Simulation summary

amorphous InGaZnO4 (cooled at 270 K/ps), Ga atom (bonded to 4 O at 1.84 to 1.91 Å), defect-free, quenched sample 6
functional: HSE06 on r²SCAN geometries
remark: such values missed their lab check; a learned potential made the glass
⁷¹Ga quadrupolar coupling constant C_Q: 14.2 MHz